Computed values

crystal	theory	nearest-neighbor W distance at the saddle point of the minimum-barrier hop [angstrom]	adatom height at the transition state of the easiest hop, relative to the clean surface's outermost atom [angstrom]	q_Bader(TS), lowest-barrier hop [e]	unsigned Hirshfeld spin moment of the adatom in the transition state for the easiest hop [μB]
individual Sb atom on the (211) surface of W	GGA-PBEsol	2.79	1.59	-0.28	0.00